Crystal, Space group, Case, Method, Remark, Result
Mo₂InGaO₈, "Imm2, No. 44", -, DFT (r2SCAN), -, density of states N(E) averaged over approximately E_F ± 0.4 eV 0.238 states/eV per atom; spin polarization P close to the Fermi level 79.15 %; largest local spin magnetic moment μ_spin 0.896 Bohr magnetons
AlSiCN, "P3m1, No. 156", -, r2SCAN50, -, computed smallest direct gap 8.183 eV
Al₃BNP₃, "Cm, No. 8", -, hybrid DFT (HSE06), -, volume per atom 16 Å^3/atom
CoAsTe, "Pmn2₁, No. 31", -, r2SCAN-L, -, ΔE_f -0.2 eV atom⁻¹
AlB₂N₃, "P6₃mc, No. 186", pressure: 8 GPa, DFT (PBEsol), -, lowest optical phonon frequency at Γ (imaginary shown as negative) 115.4 1/cm; isotropic average of the lattice thermal conductivity tensor at room temperature 135.9 W/(m·K); phonon thermal conductivity perpendicular to the c-axis at room temperature 163.8 W/(m·K); c-axis phonon thermal conductivity κ_ph at room temperature 80.28 W/(m·K); average κ_L at room temperature (isotopically pure) 145.8 W/(m·K)
MgCdS₂, "P4̄m2, No. 115", -, HSE06+BSE, -, n at 589 nm including e–h interaction 2.508
Se₄I₄Br₃Cl, "P1, No. 1", -, r2SCAN+D3(BJ), -, mass density 4.124 g/cm3; average nearest-neighbor distance 2.521 Å; lattice constant a 7.978 Å; lattice constant b 8.465 Å; c lattice constant 8.523 Å; mean Cl NN distance 2.790 Å
Pb₆S₅Te, "C2/m, No. 12", -, rev-vdW-DF2, -, "G_VRH 27.29 GPa; Hill-averaged Young's modulus 69.02 GPa; Poisson's ratio ν_H in the Hill approximation 0.265; longitudinal sound speed in the polycrystalline material 3.419 km s⁻¹; speed of sound (shear waves, polycrystal) 1.934 km s⁻¹"
Cs4Ba3SrAs2Sb2, Fmm2, -, DFT (r2SCAN), -, volume per atom 48 Å^3/atom
Hg₂TiSe₂S₂, "Fmm2, No. 42", -, DFT (PBEsol), -, average electron effective mass 0.36 m_e
SnPb₃SSe₂Te, "Pmm2, No. 25", -, hybrid DFT (HSE06), -, computed band gap E_g 0.3 eV
CoPt₇, "I4/mmm, No. 139", -, MACE-MPA-0 (machine-learned potential), -, "second-order elastic constant C44 90.34 GPa; Poisson's ratio ν_H in the Hill approximation 0.368; longitudinal sound speed in the polycrystalline material 4.281 km s⁻¹; speed of sound (shear waves, polycrystal) 1.954 km s⁻¹; Debye temperature derived from elastic moduli 264.6 K"
AgCuCo₂O₄, "P6̄m2, No. 187", -, DFT (r2SCAN), without LO-TO splitting, highest phonon wavenumber at q = 0 (without LO–TO splitting) 732 1/cm
Zr₂Al, "I4/mcm, No. 140", -, PET-OMat-S (machine-learned potential), without LO-TO splitting, highest phonon wavenumber at q = 0 (without LO–TO splitting) 383 1/cm
CsYS₂, "R3̄m, No. 166", lattice fixed to that of CsLaS₂, vdW-DF2, -, computed smallest direct gap 2.599 eV
Pb₂CdSeTe₂, "Imm2, No. 44", -, DFT (PBEsol), -, volume per atom 30 Å^3/atom
Al3P2As, I-4m2, +1% biaxial strain in the (001) plane, hybrid DFT (HSE06), -, computed band gap E_g 2.1 eV
ScBr₂I, "C2/m, No. 12", -, HSE06+BSE, -, lowest direct exciton binding energy 1.155 eV; E_X (lowest bright state) 2.797 eV; n at 589 nm including e–h interaction 2.360
H₄FeO₂Br₂, "C2/m, No. 12", -, PBEsol+U, -, magnetic moment per atom 0.4 Bohr magnetons per atom
Sr₃GaPO₃, "P6₃/mmc, No. 194", -, DFT (r2SCAN), -, ΔE_f -2.1 eV atom⁻¹
Ga₂Al₃PSb₄, "R3m, No. 160", under +1.5% shear between [0001] and [112̄0], DFT (PBEsol), -, lowest optical phonon frequency at Γ (imaginary shown as negative) 35.72 1/cm
CsK3H4, I4/mmm, +1.6% biaxial strain in the (001) plane, PET-OMat-S+D3(BJ) (machine-learned potential), -, volume per atom 25 Å^3/atom
AlB₄N₄P, "R3m, No. 160", -, rVV10, -, density of states N(E) averaged over approximately E_F ± 0.2 eV 0.019 states/eV per atom
B3NP2, Imm2, +2.4% uniaxial strain along [001], DFT (PBEsol), -, volume per atom 10 Å^3/atom
CuPO₄, "I4̄, No. 82", -, PET-MAD-S 1.6 (machine-learned potential), -, volume per atom 12 Å^3/atom
SrSnV₂O₈, "P3̄m1, No. 164", "(112̄0) biaxial strain, ε_∥ = -4.5%, ε_⊥ = 0", DD-RSH-CAM, -, computed smallest direct gap 7.067 eV
BaIr₂O₆, "P3̄1m, No. 162", -, PET-OMat-S (machine-learned potential), -, bulk modulus B 88 GPa
GaInAsSb, "P3m1, No. 156", ε_biax = +1.5% in the (112̄0) plane, rVV10, -, "ΔE vs. the undeformed cell 3.888 meV atom⁻¹; average in-plane normal stress (+ tensile, − compressive) 1.349 GPa"
HfRuTe, "F4̄3m, No. 216", -, DFT (PBEsol), without LO-TO splitting, highest phonon wavenumber at q = 0 (without LO–TO splitting) 210 1/cm
Cu2ZnSnS4, P-42m, "-3.6% biaxial strain in the (001) plane, other dimensions held", r2SCAN+D3(BJ), -, computed smallest direct gap 0.491 eV
chalcopyrite cadmium germanium diarsenide, "I4̄2d, No. 122", uniaxial strain ε = +1.5% along [110], hybrid DFT (HSE06), -, volume per atom 25 Å^3/atom
ScIr₂RhB₂, "Cmmm, No. 65", -, PET-OMat-S (machine-learned potential), -, "G_VRH 118.2 GPa; Hill-averaged Young's modulus 305.0 GPa; Poisson's ratio ν_H in the Hill approximation 0.291; longitudinal sound speed in the polycrystalline material 5.816 km s⁻¹; speed of sound (shear waves, polycrystal) 3.159 km s⁻¹; Debye temperature derived from elastic moduli 446.9 K"